DFT results

## Ga2Al2NP3 [R3m], (11-20) slab, 9.2 Å thick film
r²SCAN+D3(BJ) results
computed E_g (direct): 1.753 eV

## InAl4P2As3 [Imm2], (1 0 0) slab, 4.0 Å thick film
HSE06 results
computed E_g (direct): 2.413 eV

## magnesium metagermanate (MgGeO3), (110) thin film, thickness ≈ 8 Å, S substituted for the outermost O
HSE06 results
computed E_g (direct): 1.798 eV

## FrPbBi [Imm2]
HSE12 results
computed E_g (direct): 1.213 eV

## Pb2HgO2Cl2 [C2/m], (010) surface, 9.7 Å film
HSE06 results
computed E_g (direct): 3.675 eV

## CaAuBiSe3 [P21/m], (1 0 0) slab, 15.1 Å thick film
HSEsol results
computed E_g (direct): 1.088 eV

## ZnSe [Pmmn], (010) surface, 6.1 Å film
HSE06 results
computed E_g (direct): 2.857 eV
measured: bulk ZnSe (F-43m): band gap 2.58 eV (298 K)

## MgCdZn2O4 [I-4m2], (100) surface, 4.4 Å film
HSE06 results
computed E_g (direct): 2.931 eV